Calculated properties

Q: What does r2SCAN on r2SCAN+rVV10 geometries give for a surface O atom (bonded to 2 Hf, and to Sn of the adsorbate; 0.1 Å above the adsorbate-free surface's top heavy atom) beside the adsorbed product of the step Sn(NMe2)4 → Sn(NMe2)3* + NMe2* on bare m-HfO2(-111) surface (surface coverage 0.76 nm⁻²) (remark: the product may have lower forms)?
A: The Bader charge of O (ground state) is -1.27 e and the Bader charge of O (with the core hole, counting its charge) is -0.78 e.

Q: What does DFT-r2SCAN give for an O atom (bonded to 1 Mg at 2.05 Å and 3 Hf at 2.11 to 2.19 Å; bonded to the added Mg; 4.3 Å into the monoclinic HfO2(010) from the electrode's outer plane) at Mg on Hf's site (3.2 Å into the monoclinic HfO2(010) from the electrode's outer plane) in a stack of m-phase HfO2(010) film between TiN(001) contacts (remark: one small model of the interface; the stack has a lower, rebuilt form)?
A: The Bader charge of O (ground state) is -1.41 e and the gain of electrons on the atom with a core hole (in the bands within about 1 eV of the Fermi level) is 0.00.

Task: estimate the r2SCAN on r2SCAN+rVV10 geometries result for an O atom (bonded to C, and to Zr of the surface; O-C 1.16 Å, O-surface Zr 2.49 Å; one of 2 alike) of intact adsorbed dicobalt hexacarbonyl tert-butylacetylene on bare m-ZrO2(-111) surface (surface coverage 0.75 nm⁻²) (remark: at best metastable, as a reacted form is lower; less sure, as electrons probably drifted into a level that the hole pulls down).
Answer: Bader charge of O (with the core hole, counting its charge) -0.75 e and adsorbate's gain of Bader electrons with the core hole (which overstates the charge transfer) 0.13

Task: estimate the r2SCAN on r2SCAN+rVV10 geometries result for an O atom (in C6H15O3Si; bonded to C and Si; one of 3 alike) of reacted Si(OEt)4 (split into C6H15FO3Si (with F from the slab, with no bond to the surface) and C2H5O (on Si)) on F/Si(100)-(2×1) (1 ML, one F per dimer atom) (surface coverage 0.85 nm⁻²) (remark: other products may be lower).
Answer: Bader charge of O (ground state) -1.39 e, Bader charge of O (with the core hole, counting its charge) -0.77 e, adsorbate's gain of Bader electrons with the core hole (which overstates the charge transfer) 0.10 and range of the initial-state O 1s shifts over the like atoms (highest less lowest) 0.12 eV